We ran MACE-MPA-0 (machine-learned potential) on FeMnPt2 [Pmmm] (-0.8% uniaxial strain along [010]) and found that its E_strain is 0.155 meV/atom and its applied uniaxial stress (σ > 0 for tension) is -0.455 GPa.